Simulation summary

When the reaction N-H* + Hf(MeCp)2Me(OMe) → N-Hf(MeCp)2Me* + MeOH (Hf(MeCp)2Me(OMe) = methoxo(methyl)bis(methylcyclopentadienyl)hafnium) at a full inhibitor layer of butanal (bound by butanal → C4H8O*; 0.9 per nm²) on amorphous Si3N4 with 4.3 NH2 and 4.3 NH per nm² (1.16 nm² cell) is calculated with ωB97M-V//r2SCAN+rVV10 (remark: not checked against measurements; its edge-sharing tetrahedra may be unusually reactive; one patch of a glass that a learned potential made; the slab has a lower form), the transition-state energy (relative to the separated reactants) is -0.02 eV, the activation barrier (from the adsorbed state) is 1.23 eV, the shift of the transition-state energy by the inhibitor (inhibited less uninhibited surface, each at its best site) is 0.16 eV, the reaction energy (from the separated reactants to the adsorbed products) is -0.74 eV and the reaction energy (from the separated reactants to the separated products) is -0.16 eV.

We ran r2SCAN + Boltzmann transport with a constant mean free path on 6H-CaAlSi in P63/mmc, No. 194 (r2SCAN-optimized geometry) (remark: this method missed its lab check; the mean Hall coefficient's sign depends on the scattering that is assumed; the bands' parts of the mean Hall coefficient nearly cancel, so unequal scattering could change even its sign; so anisotropic that a polycrystal's value can lie far from the mean) and found that its ordinary weak-field Hall coefficient at 295 K (negative if electron-like) (field along a) is -0.010 ×10⁻¹⁰ m³/C, its ordinary weak-field Hall coefficient at 295 K (negative if electron-like) (field along c) is -1.86 ×10⁻¹⁰ m³/C and its ordinary weak-field Hall coefficient at 295 K (negative if electron-like) (averaged over directions) is -0.625 ×10⁻¹⁰ m³/C.